Calculated properties

ordered Hf0.5Zr0.5O2 in Pc by GGA-PBEsol (remark: doubtful) -> shortest Hf–neighbor distance in the first coordination shell 2.054 Å
HfCdCu2O4 in C2/m by GGA-PBE -> shortest Hf–neighbor distance in the first coordination shell 2.087 Å, distance from hafnium to the furthest atom in its first coordination sphere 2.125 Å
Hf2ZrCN2 in C2 by GGA-PBE -> shortest Hf–neighbor distance in the first coordination shell 2.266 Å, distance from hafnium to the furthest atom in its first coordination sphere 2.322 Å
NbHfN2 in C2/m by GGA-PBE -> shortest Hf–neighbor distance in the first coordination shell 2.242 Å, distance from hafnium to the furthest atom in its first coordination sphere 2.276 Å
Ti2HfSr3O9 in P4/mmm, +2.25% shear strain between [100] and [001] by GGA-PBE -> shortest Hf–neighbor distance in the first coordination shell 2.014 Å, distance from hafnium to the furthest atom in its first coordination sphere 2.109 Å
W2HfN3 in P2/m by GGA-PBE -> shortest Hf–neighbor distance in the first coordination shell 2.215 Å, distance from hafnium to the furthest atom in its first coordination sphere 2.259 Å
ordered Hf0.125Ti0.875Si0.875Ge0.125 in Pm by r²SCAN -> shortest Hf–neighbor distance in the first coordination shell 2.637 Å, distance from hafnium to the furthest atom in its first coordination sphere 2.840 Å
WHfO4 in P21 by GGA-PBE (remark: doubtful) -> shortest Hf–neighbor distance in the first coordination shell 2.042 Å
ordered Hf0.75Ti0.25N in C2/m by GGA-PBE -> shortest Hf–neighbor distance in the first coordination shell 2.212 Å, distance from hafnium to the furthest atom in its first coordination sphere 2.298 Å
ordered Hf0.25Zr0.75O2 in I-42m, +0.75% biaxial strain in the (001) plane by GGA-PBE (remark: doubtful) -> shortest Hf–neighbor distance in the first coordination shell 2.087 Å, distance from hafnium to the furthest atom in its first coordination sphere 2.087 Å
ordered HfW0.5Mo0.5N2 in C2/m by r²SCAN -> shortest Hf–neighbor distance in the first coordination shell 2.243 Å, distance from hafnium to the furthest atom in its first coordination sphere 2.262 Å
HfZrCl8 in P2 by r²SCAN+D3(BJ) -> shortest Hf–neighbor distance in the first coordination shell 2.301 Å, distance from hafnium to the furthest atom in its first coordination sphere 2.634 Å